| Compound | Space group | Theory | Result |
|---|---|---|---|
| Sr2AuGe2Si | Fmmm | r2SCAN | shear elastic modulus 45.6 GPa; Young's modulus 110 GPa; Poisson ratio 0.21; D_calc 6.16 g/cc; inverse volume compressibility 59.7 GPa; AU 0.59 |
| monoclinic Cs2Na2P2S6 | C2/m | HSE06 | calculated minimum vertical gap between the valence and conduction bands 3.48 eV; calculated Eg (with SOC) 3.44 eV |
| cubic Ba4Pt3 | I-43d | r2SCAN | avg. Bader vol. (Ba) 27.7 Å^3; avg. Bader vol. (Pt) 38.4 Å^3 |
| tetragonal CaMg2Pd2 | P4/mbm | r2SCAN | shear elastic modulus 26.0 GPa; Young's modulus 69.3 GPa; Poisson ratio 0.33; D_calc 5.25 g/cc; inverse volume compressibility 68.1 GPa; AU 0.25 |
| trigonal HgAsO3 | P-31m | r2SCAN | avg. Bader vol. (Hg) 29.4 Å^3; avg. Bader vol. (As) 5.9 Å^3; avg. Bader vol. (O) 13.0 Å^3 |
| triclinic RbIrH2Cl8 | P-1 | r²SCAN+rVV10 | ΔEf -0.9 eV atom⁻¹ |
| orthorhombic Sr2Rh3Sn4 | Fmmm | r2SCAN | calculated Eg (with SOC) 0.00 eV |
| monoclinic NaCuScCl6 | C2 | r2SCAN | electron effective mass 28.00 mₑ |
| monoclinic Sr(NH2)2 | P21/c | r2SCAN | average partial charge on strontium by Bader partitioning 1.59 e; average partial charge on nitrogen by Bader partitioning -1.39 e; average partial charge on hydrogen by Bader partitioning 0.29 e |
| monoclinic CH6MnN10 | P21/c | r²SCAN+rVV10 | maximum sphere-projected spin moment 4.03 Bohr magnetons; average spin splitting within 1 eV below the valence band maximum 0.009 eV; average spin splitting in the lowest 1 eV of unoccupied states 0.020 eV; energy of the lowest competing magnetic order relative to the lowest altermagnetic order 12 meV per magnetic atom |
| hexagonal ScZrPd4Ga2 | P-6m2 | r2SCAN | occupation n_3d per Sc atom 1.6; mean energy of the filled scandium 3d states measured from the Fermi level -2.21 eV; occupation n_4d per Zr atom 2.8; mean energy of the filled zirconium 4d states measured from the Fermi level -2.51 eV; occupation n_4d per Pd atom 9.2; mean energy of the filled palladium 4d states measured from the Fermi level -3.65 eV |
| monoclinic Pd8Si2Bi | C2/m | r2SCAN | N(EF) including spin-orbit coupling 0.38 per eV per atom |
| rhombohedral Rh3Bi2S2 | R-3m | r2SCAN | density of states at the Fermi energy 0.47 per eV per atom |
| Y4SbAs2Se | P2/m | r²SCAN+rVV10 | imaginary dielectric function ε2 (interband only) at 0.5 eV 2.4; imaginary dielectric function ε2 (interband only) at 0.75 eV 0.78; imaginary dielectric function ε2 (interband only) at 1 eV 0.55; imaginary dielectric function ε2 (interband only) at 1.25 eV 1.8; imaginary dielectric function ε2 (interband only) at 1.5 eV 3.5; imaginary dielectric function ε2 (interband only) at 2 eV 6.1 |
| hexagonal Hf6CrSn2 | P-62m | r2SCAN | nearest-neighbour bond length d(Hf–Cr) 2.65 Å; nearest-neighbour bond length d(Hf–Sn) 3.01 Å |
| tetragonal Sc6RuCu | I4/mmm | r2SCAN | V/N 21 Å³ per atom |